Computed values

DFT-r2SCAN predicts that Ag2SnGeCl6 (space group R3) has a static relative permittivity of 7.6.

DFT-PBEsol predicts that Cs2Li4BiSb (space group Pmm2) (remark: doubtful) has a static relative permittivity of 12.1.

DFT-PBEsol predicts that Li2Tl2STe3 (space group C2) (remark: doubtful) has a static relative permittivity of 15.8.

DFT-PBEsol gives CaGaInS4 (space group P4/nbm) a static relative permittivity of 15.9.

DFT-PBEsol gives wurtzite GaP (space group P63mc) (+1% biaxial strain parallel to (11-20)) (remark: doubtful) a static relative permittivity of 12.5. In experiments on unstrained GaP (zincblende, F-43m), the static permittivity is 11 (300 K).

r2SCAN+D4 gives HHgCl3 (space group P-1) a static relative permittivity of 5.6.

DFT-r2SCAN predicts that K2TlInCl8 (space group I-4) (at 1 GPa) has a static relative permittivity of 7.7.

r2SCAN+D3(BJ)-ATM gives LaCO3F (space group P-62m) a static relative permittivity of 12.7.

DFT-PBEsol gives KMg4Sb3 (space group R-3m) (remark: doubtful) a static relative permittivity of 14.7.

DFT-PBEsol predicts that NaPCO (space group R-3) has a static relative permittivity of 6.3.

DFT-PBEsol predicts that Mg3CdZn2S6 (space group P3m1) has a static relative permittivity of 8.0.

DFT-PBEsol predicts that ordered Al0.75In0.25As (space group P-43m) (at 1.5 GPa) has a static relative permittivity of 12.5.

DFT-r2SCAN predicts that Al2GeTe (space group I-42d) (sheared by +2.25% between the [100] and [001] axes) has a static relative permittivity of 12.4.

DFT-r2SCAN gives CsRbMg2Sb2 (space group P4mm) a static relative permittivity of 11.0.

DFT-PBEsol predicts that SrAgO2 (space group C2/m) (uniaxial [001] strain of +1.2%) (remark: doubtful) has a static relative permittivity of 19.1.

DFT-PBEsol predicts that wurtzite BeO (sheared by +2.25% between the [1-100] and [11-20] axes) has a static relative permittivity of 7.1. Measurements on unstrained BeO (P63mc) find a static permittivity of 6.6 (microwave).

DFT-PBEsol predicts that Mg3Hf2TiIr3Al3 (space group Imm2) (-0.75% biaxial strain parallel to (001)) (remark: doubtful) has a static relative permittivity of 36.4.

DFT-r2SCAN predicts that half-Heusler TiPtGe (+3% biaxial strain in (110), no Poisson relaxation) has a static relative permittivity of 24.6.

r2SCAN+D3(BJ)-ATM gives Li2CdI4 (space group P-42m) (+1.2% biaxial strain in the (001) plane) a static relative permittivity of 5.6.

DFT-r2SCAN predicts that CaNbSbO6 (space group Cm) has a static relative permittivity of 12.6.

DFT-PBEsol gives AgNa2LaI6 (space group R3) a static relative permittivity of 9.9.

DFT-PBEsol gives Li2InO2F (space group P-3m1) a static relative permittivity of 21.7.

DFT-PBEsol gives Na2LiInBr6 (space group R3) a static relative permittivity of 6.9.

DFT-r2SCAN gives RbClF2 (space group C2/m) a static relative permittivity of 5.3.

DFT-r2SCAN predicts that CuAlS2 (space group P63/mmc) has a static relative permittivity of 9.2. As measured, CuAlS2 (I-42d) has a static permittivity of 7.

DFT-PBEsol gives LiIO3 (space group Pmn21) a static relative permittivity of 9.5. Measurements on LiIO3 (P63) find a static permittivity of 6.6 (for longitudinal-wave transducer element).

DFT-r2SCAN gives ZrGe2O6 (space group Cm) a static relative permittivity of 42.9.

DFT-r2SCAN predicts that SrMg2TeO6 (space group R-3) has a static relative permittivity of 11.3.

DFT-PBEsol gives CdGaAlSeS2Te (space group P1) a static relative permittivity of 10.3.

N12 predicts that ordered In0.5Ga0.5P (space group Cmmm) has a static relative permittivity of 11.4.

DFT-r2SCAN predicts that Ca2BiSbO6 (space group R3) has a static relative permittivity of 18.0.

DFT-r2SCAN predicts that ordered Cs0.5Rb0.25K0.25H (space group Cmmm) has a static relative permittivity of 12.6.